| crystal | system | method | remark | result |
|---|---|---|---|---|
| the reaction SiCl2I2* → SiClI2* + Cl* on Co/Si-terminated CoSi2(110) | - | optB88-vdW//rev-vdW-DF2 | not checked against measurements | ΔEr (each adsorbed species calculated separately) -1.04 eV |
| glassy phosphosilicate network of composition Si32P4O74 with 0.125 P atoms per Si | reaction P-O + CH3OH → P-OCH3 + H-O of one molecule with one P-O bond, a single 1.59 Å bond, picked for its low product energy, between the attacked P (bound to 4 O) and the leaving O (bound to 2 P, bond angle 132°) | rev-vdW-DF2 on r²SCAN+rVV10 geometries | the same calculation in r2SCAN+rVV10 missed its lab check on reaction energies; the glass is a bond-switching model | reaction energy relative to the gas-phase molecule and the pristine glass (negative = exothermic) -0.74 eV |
| the reaction Si3H8* → SiH3SiHSiH3* + H* on Co/Si-terminated CoSi(100) precovered with 3.4 CH2CHCH2 per nm² | 1.17 nm² cell | rev-vdW-DF2 | not checked against measurements; the layer rearranges into a higher form than its reference, and a lower one may exist; it may split as it lands | ΔEr (each adsorbed species calculated separately) 0.14 eV |
| LiF(100) | ligand transfer F* + Hhfac → hfac* + HF, which hands hfac to a top Li atom (originally bonded to 5 F), 1.18 nm² cell | ωB97M-V//r²SCAN+rVV10 | not checked against measurements; the product has a lower form | ΔE (separated reactants → separated products) 1.11 eV |
| otherwise clean GaAs(110) | reaction H* + H* → H2(g) (recombinative desorption) at two bonded surface atoms (Ga-H and P-H), 1.35 nm² cell | RPBE//r²SCAN+rVV10 | not checked against measurements | energy of reaction to the separated products 0.18 eV; ΔE_rxn (adsorbed products, before desorption) 0.25 eV; energy needed to release the adsorbed product into the gas phase -0.07 eV |
| bare GaN(10-10) | reaction TiCl4 → TiCl3* + Cl* (dissociative adsorption), slab area 0.99 nm² per cell | r²SCAN+rVV10 | not checked against measurements; other bonds change too | final-state energy referenced to the separated reactants -3.52 eV |
| the reaction N2O* → N2* + O* on Ir(111) precovered with 1.9 (EtCp) per nm² | 1.61 nm² cell | RPBE//rev-vdW-DF2 | not checked against measurements | ΔEr (each adsorbed species calculated separately) -1.75 eV |
| reaction Si3H8* → SiH3SiHSiH3* + H* on Si-terminated IrSi(011) (axes b < a < c) precovered with 4.4 PF3 per nm² | cell cross-section 1.57 nm^2 | r²SCAN+rVV10//rev-vdW-DF2 | not checked against measurements; an adsorbate has partly split | ΔEr (each adsorbed species calculated separately) -1.31 eV |
| the reaction HCHO* → CH2* + O* on Rh(111) precovered with 1.9 acac per nm² | 1.57 nm² cell, acac: acetylacetonate | rev-vdW-DF2 | not checked against measurements | ΔEr (each adsorbed species calculated separately) -0.17 eV |
| β-Si3N4(0001) surface with 6.0 NH2 and 6.0 NH groups per nm² | etch step (*N)2Si(OH)2 + H2O(g) + NH3(g) → (*N)Si(OH)3 + *NH + NH3(g) (H2O breaking the Si-N back bond, with NH3 as the proton's relay; once the site has reacted with 1 H2O; the site also has a dative bond to *NH2), 1.50 nm^2 surface supercell | RPBE//r²SCAN+rVV10 | not checked against measurements; other bonds change too | ΔE (separated reactants → separated products) -1.48 eV; energy of reaction at the most favorable site found, from isolated reactants to desorbed products -1.49 eV; reaction energy before product desorption, relative to the separated reactants -1.47 eV; energy of the desorbed gaseous product relative to its adsorbed state -0.01 eV |
| bare (-111) surface of monoclinic HfO2 | reaction MoCl5 → MoCl4* + Cl* (dissociative adsorption), periodic surface cell, 1.31 nm² | RPBE//r²SCAN+rVV10 | not checked against measurements; the product has a lower form | product energy referenced to the separated reactants -1.24 eV |
| decomposition of surface-bound Ni(CH2CHCH2) to Ni* and CH2CHCH2* on Al-terminated NiAl (100) | - | optB88-vdW//rev-vdW-DF2 | this method puts whole depositions too far uphill | ΔEr (each adsorbed species calculated separately) -0.21 eV |
| Zr2Al2O7 (amorphous) | reaction Zr-O + H2 → Zr-H + H-O of one molecule with one Zr-O bond, lowest value found among bonds of this type | r²SCAN on r²SCAN+rVV10 geometries | the same calculation in r2SCAN+rVV10 missed its lab check on reaction energies; a learned potential made the glass; the search is unsure in glasses with a metal; the attacked bond doesn't fully break | reaction energy relative to the gas-phase molecule and the pristine glass (negative = exothermic) 0.66 eV |
| Ge(100)-(2×1):H with one H per dimer atom | etch step (*Ge)2GeBr2 → the surface without it + GeBr2(g) (GeBr2 leaving; once the site has reacted with 1 HBr), supercell cross-section 1.28 nm² | HSE06-D3(BJ)//r²SCAN+rVV10 | r2SCAN+rVV10 missed its lab check on desorption | reaction energy for infinitely separated products 2.91 eV |
| H2O* → OH* + H* on Mo(110) precovered with 1.7 C6H6/nm² | cell cross-section 1.75 nm^2 | optB88-vdW//rev-vdW-DF2 | not checked against measurements | ΔEr (each adsorbed species calculated separately) -1.39 eV |
| CH3CH2OH* → CH3CH2O* + H* on Ru(0001) precovered with 2.0 CH2CHCHCH2/nm² | cell cross-section 1.02 nm^2 | optB88-vdW//rev-vdW-DF2 | not checked against measurements | ΔEr (each adsorbed species calculated separately) -0.70 eV |
| Zr(C2H5)I3* → ZrI3* + C2H5* step on Al-terminated D0₂₃ ZrAl3(110) | - | r²SCAN+rVV10//rev-vdW-DF2 | this method puts whole depositions too far uphill | ΔEr (each adsorbed species calculated separately) 0.33 eV |
| the reaction Si3H8* → SiH3SiH2* + SiH3* on Ni/Si-terminated NiSi(111) precovered with 8.6 CO per nm² | 1.16 nm² cell | optB88-vdW//rev-vdW-DF2 | not checked against measurements; the surface itself rearranges; the layer rearranges into a higher form than its reference, and a lower one may exist | ΔEr (each adsorbed species calculated separately) 0.15 eV |
| Ni–N bond cleavage in adsorbed NiN, leaving Ni* and N*, on Ni2Al3(10-11) with Al termination | - | r²SCAN+rVV10//rev-vdW-DF2 | this method puts whole depositions too far uphill | ΔEr (each adsorbed species calculated separately) -1.83 eV |
| cleavage of adsorbed cyclo[CH(SiCl2)CHCHCHCH] into adsorbed cyclopentadienyl and adsorbed SiCl2 on the Si-terminated Mo5Si3(110) surface | - | optB88-vdW//rev-vdW-DF2 | not checked against measurements | ΔEr (each adsorbed species calculated separately) 0.34 eV |
| reaction AlH3(N(CH3)3)* → AlH3* + N(CH3)3* on Al/Cu-terminated η2-CuAl(001) (axes b < c < a) | - | rev-vdW-DF2 | this method puts whole depositions too far uphill | ΔEr (each adsorbed species calculated separately) 0.14 eV |
| clean InP(110) | reaction Te (adatom) + P (top layer) → Te (top layer) + P (adatom) (an adatom's exchange into the top layer), 1.47 nm² cell | HSE06-D3(BJ)//r²SCAN+rVV10 | not checked against measurements | energy of reaction 0.33 eV |
| (101) surface of α-cristobalite SiO2 with a single-silanol density of 4.9 nm⁻² | etch step (*O)SiF3 + HF(g) + NH3(g) → *OH + NH3(g) + SiF4(g) (HF breaking the last Si-O back bond, with NH3 as the proton's relay), supercell cross-section 1.63 nm² | HSE06-D3(BJ)//r²SCAN+rVV10 | not checked against measurements | ΔE_rxn with reactants and products at infinite separation 0.12 eV; energy of reaction for the most favourable site examined, with reactants and products at infinite separation 0.05 eV; energy of the adsorbed products relative to the separated reactants -1.01 eV; total desorption energy of the two gaseous products 1.12 eV |
| the reaction Si2H6* → SiH3SiH2* + H* on Si-terminated TaSi2(10-12) precovered with 6.5 I per nm² | 1.53 nm² cell | r²SCAN+rVV10//rev-vdW-DF2 | not checked against measurements; the surface itself rearranges; an adsorbed state may be short-lived; the search may have missed a lower arrangement of the layer | ΔEr (each adsorbed species calculated separately) 0.94 eV |